Simulation summary

crystal; space group; case; functional; remark; EA [eV]
CsRbCaCl4; -; (100) film, about 8 Å thick; HSEsol; -; 1.1
Ra2AuO3; Immm; (010) facet, 8.9 Å film; HSE06; -; 1.3
KMgSbCl6; P312; (11-20) facet, 13.4 Å film; HISS; -; 3.0
CsVCl6; C2/m; (010) facet, 13.8 Å film; WC; -; 6.0
AuNbS3; P21/m; 2D form, 1 layer; rVV10; -; 5.5
BaAg2Te2; Pnma; (010) facet, 9.2 Å film; r2SCAN; -; 2.9
Sr2SnO2S2; C2/m; (010) facet, 7.6 Å film; r2SCAN; -; 2.4
Bi2O2BrI; P4mm; sheet, 1 layer; r²SCAN+D3(BJ); doubtful; 4.8
ScCuSnSe2Te; Cmcm; (010) facet, 13.4 Å film; r2SCAN; -; 3.9
Sr2ZnO3; C2/c; (001) facet, 17.7 Å film; HSE12s; -; 1.8
H3OBr; -; neutral Vac(Br) defect in a sheet, 35-atom cell; MS-B86bl; doubtful; 2.6
SrScAgSeTe2; Cmcm; (110) facet, 8.1 Å film; HSE06; -; 3.2
Pb2SnSSe2; Imm2; (100) surface, 4.2 Å film; N12; -; 3.0
AlB3As4; R3m; (11-20) facet, 3.5 Å film; r2SCAN; -; 4.0
Al2PAs; Pca21; (100) surface, 3.4 Å film; r2SCAN; -; 3.7
CdAlAsSe; R3m; (11-20) facet, 4.1 Å film; PBEsol+D3; -; 3.3